## MoRuAl (space group I4mm), Hg substituting for Al, 1 in 9
HSE12s results
remark: doubtful: this method may have relaxed the cell to another structure than the given one
DOS within ~0.4 eV of EF: 0.391 states/eV per atom

## Al5Au5Sr2 (space group Pmmm), point defect Ag_Au (next to 6 Al), 1 in every 10 substituted
DFT-r2SCAN results
DOS within ~0.4 eV of EF: 0.352 states/eV per atom